First-principles data

formula  symmetry  method  largest atom-resolved magnetic moment [μB]  spontaneous magnetization [T]  energy of the lowest non-ferromagnetic order relative to the ferromagnetic state [meV per magnetic atom]
Ba5Fe11O20(BO3)  P1, triclinic  r2SCAN  3.82  0.10  -422